Calculated properties

1. alpha-silver antimony sulfide(1 0 1) (space group C2/c): r2SCAN+rVV10 ionization energy 5.17 eV